Calculated properties

When SrRu<sub>2</sub>O<sub>6</sub> in Pmn2<sub>1</sub>, #31 is calculated with r2SCAN, the D<sub>calc</sub> is 5.74 g/cc, the formation energy with respect to competing phases is 144 meV/atom and the cohesive energy (E<sub>coh</sub>) is 5.01 eV/atom.